First-principles data

gaseous Mo(CO)4(py)⁻, doublet, anion of: tetracarbonyl(pyridine)molybdenum by ωB97X-D3(BJ) -> largest angle subtended at Mo by C and N 173 degrees